Simulation summary

According to PBEsol+DMFT, orthorhombic Ni2Se in No. 63 (+1% uniaxial deformation along [001]) has a largest lasting moment of a d shell in the paramagnet of 0.170 μB, a largest instantaneous moment of a d shell of 1.039 μB and a mass enhancement of the quasiparticles of 1.583.

At the PBEsol level, orthorhombic Fe8Rh3Pd2Ni3 in No. 38 shows a formation energy of 0.01 eV per atom.

According to r2SCAN, trigonal BAl2P2As in No. 156 has a transverse speed of sound in a polycrystal of 4.457 km/s and an elastic Debye temperature of 558.5 K.

According to r2SCAN, orthorhombic Ga3Al2AsNP3 in No. 20 ((001) plane strained biaxially by +0.5%) has an energy relative to the unstrained cell of 0.497 meV/atom and a mean in-plane stress, positive in tension of 0.803 GPa.